At the DFT-PBE level, TiCoSi in P-62m, no. 189 shows a density of states within about 0.2 eV of the Fermi energy of 0.722 states/eV per atom.
At the DFT (LDA) level, Y3ScCu4 in Im-3m, no. 229 shows a density of states within about 0.2 eV of the Fermi energy of 0.633 states/eV per atom.
At the DFT-PBEsol level, FeCo2NiB2 in Fmm2, no. 42 (-3% biaxial strain in the (100) plane) shows a density of states within about 0.2 eV of the Fermi energy of 0.939 states/eV per atom, a spin polarization ratio near the Fermi energy of -48.67 %, a highest spin magnetic moment among all atomic sites of 1.722 Bohr magnetons, a strain-induced change in total energy of 22.18 meV atom⁻¹ and an average of the two in-plane principal stresses (tension taken as positive) of -14.24 GPa.
According to PBEsol+SOC, zinc-blende GaBi in F-43m (-0.5% uniaxial strain along [110]) has a density of states within about 0.2 eV of the Fermi energy of 0.122 states/eV per atom, a strain-induced change in total energy of 0.129 meV atom⁻¹ and a σ (uniaxial, tension positive) of -0.260 GPa.
According to PBE+D3(BJ), VWS2Se2 in P-6m2, no. 187 has a density of states within about 0.2 eV of the Fermi energy of 0.241 states/eV per atom, a spin polarization ratio near the Fermi energy of -6.79 % and a highest spin magnetic moment among all atomic sites of 0.784 Bohr magnetons.
At the r²SCAN+rVV10 level, CuSn3O4 in P4mm, no. 99 (-0.8% biaxial strain in the (001) plane) shows a density of states within about 0.2 eV of the Fermi energy of 0.193 states/eV per atom.
According to DFT-PBEsol, CdGePAs in R3m, no. 160 (+4.5% shear strain between [11-20] and [0001]) has a density of states within about 0.2 eV of the Fermi energy of 0.199 states/eV per atom, a strain-induced change in total energy of 3.406 meV atom⁻¹ and a shearing stress of 0.996 GPa.
At the DFT-PBEsol level, Ta3NbC4 in Pmm2, no. 25 shows a density of states within about 0.2 eV of the Fermi energy of 0.850 states/eV per atom.
At the DFT-PBE level, silver indium ditelluride in R3m, no. 160 (-0.8% biaxial strain in the (11-20) plane) shows a density of states within about 0.2 eV of the Fermi energy of 0.194 states/eV per atom, an average band velocity magnitude at EF of 3.262 10⁵ m/s, a strain-induced change in total energy of 0.697 meV atom⁻¹ and an average of the two in-plane principal stresses (tension taken as positive) of -0.371 GPa.
At the PW91 level, face-centered cubic palladium (-3% biaxial strain in the (001) plane, other dimensions held) shows a density of states within about 0.2 eV of the Fermi energy of 2.054 states/eV per atom, an average band velocity magnitude at EF of 2.947 10⁵ m/s, a strain-induced change in total energy of 34.14 meV atom⁻¹ and an average of the two in-plane principal stresses (tension taken as positive) of -13.24 GPa.
According to LAK, TiPtS4 in P2/m, no. 10 (on the lattice of CrPtS4) (remark: doubtful) has a density of states within about 0.2 eV of the Fermi energy of 0.066 states/eV per atom.
According to SCAN, ZnAg2Ge in Fm-3m, no. 225 has a density of states within about 0.2 eV of the Fermi energy of 0.297 states/eV per atom and an average band velocity magnitude at EF of 9.701 10⁵ m/s.
At the DFT-PBE level, Pd2GeSi in Pmc2_1, no. 26 (+1.8% shear strain between [001] and [100]) shows a density of states within about 0.2 eV of the Fermi energy of 0.283 states/eV per atom.
According to DFT-PBEsol, Ru5CoSi2Ge in Amm2 has a density of states within about 0.2 eV of the Fermi energy of 0.877 states/eV per atom, a spin polarization ratio near the Fermi energy of 12.75 % and a highest spin magnetic moment among all atomic sites of 0.759 Bohr magnetons.
At the PW91 level, CaF2-type platinum dialuminide shows a density of states within about 0.2 eV of the Fermi energy of 0.397 states/eV per atom and an average band velocity magnitude at EF of 9.894 10⁵ m/s.
At the DFT-PBE level, CaPt5 in P6/mmm shows a density of states within about 0.2 eV of the Fermi energy of 0.614 states/eV per atom.